| crystal | symmetry | case | functional | absolute Seebeck coefficient S(T = 900 K) at doping level N = 1e+18 cm⁻³ [μV K⁻¹] | absolute Seebeck coefficient S(T = 900 K) at doping level N = 1e+19 cm⁻³ [μV K⁻¹] | absolute Seebeck coefficient S(T = 900 K) at doping level N = 1e+20 cm⁻³ [μV K⁻¹] | absolute Seebeck coefficient S(T = 900 K) at doping level N = 1e+21 cm⁻³ [μV K⁻¹] |
|---|---|---|---|---|---|---|---|
| ordered CuTe0.5Se1.5 | #9 | electrons | HSE06 with spin–orbit coupling | -510 | -446 | -262 | -119 |
| ZrZnBi2O6 | #146 | electrons | r²SCAN with spin–orbit coupling | -706 | -507 | -311 | -131 |